At the r²SCAN level, an O atom (bonded to 2 In and 1 Ga; 2.93 Å from the defect) at an O vacancy (charge +2; the missing O was bonded to 1 In and 3 Zn; nearest metals Zn at 2.1 Å, In at 2.2 Å, Zn at 2.7 Å, Zn at 2.8 Å and Ga at 3.3 Å) in amorphous InGaZnO4 with a low mass density of 5.53 g cm⁻³ (remark: such values missed their lab check; a learned potential made the glass) shows a ¹⁷O NMR quadrupolar coupling parameter C_Q of 5.34 MHz and a quadrupolar asymmetry parameter ηQ of 0.34. At the r2SCAN+rVV10 level, the band of the bend of OH bonded to Si (mixed with the motion of the slab's own bonds; Si-O stretch of OH bonded to Si; the 3rd highest in wavenumber of 4 such; one mode per cell) at the reacting site before the step O-H* + Hf(NEtMe)4 → O-Hf(NEtMe)3* + HNEtMe on amorphous SiO2 with a surface OH density of 4.1 nm⁻² (cell covering 1.5 square nanometres) (remark: one small patch, and a learned potential made the glass; less sure, as it couples to atoms that were held) shows a relative contribution of the named vibration to the band of 55 %. According to harmonic transition-state theory on optB88-vdW//rev-vdW-DF2, the loss of one H atom from adsorbed CH2N to the Ru(10-11) surface, leaving HCN* and H* (remark: the same calculation in rev-vdW-DF2 missed its lab check on barriers) has a log10 of the forward rate constant in s⁻¹ at 200 °C of 9.2, a log10 of the forward rate constant in s⁻¹ at 300 °C of 9.9, a log10 of the forward rate constant in s⁻¹ at 400 °C of 10.4 and a log10 of the reverse reaction rate per site in s⁻¹ at unit coverages and 300 °C of 6.8. According to HISS, C on O's site next to interstitial H in monoclinic HfO2 [P21/c] (on the O site with 3 Hf neighbours at a mean 2.08 Å, net spin 0 μB at charge +1 and 1 μB at charge 0) (remark: it has rearranged away from the named sites; a lower electronic state was found; one charge is never the lowest (negative U); such values missed their lab check) has a lattice relaxation energy in charge state +1, starting from the relaxed structure of charge state 0 of 2.52 eV. At the ωB97X-D3(BJ) level, gaseous AlCl3(PMe3)⁻ (doublet, in loosely held pieces, anion of: trichloro(trimethylphosphine)aluminium) (remark: the ion is at best metastable) shows a Hirshfeld charge q(Al) of 0.12 e, a least positive chlorine partial atomic charge (Hirshfeld) of -0.35 e, a most positive chlorine Hirshfeld atomic charge of -0.32 e, a Hirshfeld spin population ρ_spin(Al) of 0.76 and an unpaired spin population on each chlorine from Hirshfeld analysis of 0.08. At the RPBE level, N at the Σ5 (210)[001] symmetric tilt grain boundary in bcc Mo (1.13 solute atoms per nm²) (remark: the same calculation in r2SCAN missed its lab check) shows a lowest segregation energy E_seg,min with respect to the most stable solute site in bulk Mo (negative if bound) of -2.06 eV. At the BEEF-vdW on rev-vdW-DF2 geometries level, an ordered monolayer of the alkene C8H3F5 (Si-H* + R-CH=CH2 → Si-CH2CH2R*, R = pentafluorophenyl) on Si(100)-(2×1), with one H on each dimer atom (3.38 molecules per nm², 2 per cell) (remark: not checked against measurements) shows a reaction energy per molecule relative to the uncoated surface and gas-phase molecules (negative = favorable) of -1.67 eV. At the rev-vdW-DF2//r2SCAN+rVV10 level, the reaction AlBr2* + F* + HBr(g) → AlBr3* + HF(g) at a top Al atom (originally bonded to 3 F and 3 O) on (0001) surface of fluorinated α-Al2O3, 10.2 F atoms/nm² (restructured surface, 1.37 nm² supercell) (remark: not checked against measurements; a state may be metastable; the starting site has a lower form; the surface has many rebuilt forms, and lower ones may exist) shows a reaction energy of ligand uptake of 0.44 eV. According to GGA-PBEsol, the open step along [11-2] on the N-ended (111) surface of TiN [Fm-3m] (unreconstructed, one layer high, from the vicinal (375) surface with terraces 7.4 Å wide, second lowest-energy edge termination in PBEsol at midway chemical potentials, whose least coordinated atom is N with 2 neighbours, stoichiometric) (remark: such dipoles came out smaller than the few measured ones) has a step dipole per period along the edge (positive values lower the work function) of 0.754 D. At the HSE06-D3//r2SCAN+rVV10 level, TiCl4 adsorbed at the bare (010) face of α-MoO3 (adsorbed as the whole molecule, 0.77 per square nanometre) (remark: not checked against measurements) shows an adsorption energy (negative if bound) of -0.49 eV.